DFT results

Calculations on polar orthorhombic (Pca21) ZrO2 with Ce on 18.8% of the cation sites (stress-free, one quasi-random Zr26Ce6O64 cell, uniform polarization reversal through the tetragonal structure) with LDA (remark: the same calculation in r2SCAN+rVV10 missed its lab check; real films switch at far lower fields) yield an intrinsic coercive field from the maximum slope of the switching path, forward of 8.0 MV/cm and an intrinsic E_c from the steepest slope of the path (backward) of 8.3 MV/cm.

Calculations on polar Pca2₁ Hf0.5Zr0.5O2 containing Al on 6.25% of cation sites together with compensating O-site vacancies on 1.56% of O sites (uniform switching with polar-spacer interchange, (001) film, ε_biax = -2%, one quasirandom Hf15Zr15Al2O63 cell) with GGA-PBEsol (remark: the same calculation in r2SCAN+rVV10 missed its lab check; real films switch at far lower fields) yield an intrinsic coercive field from the maximum slope of the switching path, forward of 9.1 MV/cm and an intrinsic E_c from the steepest slope of the path (backward) of 3.9 MV/cm.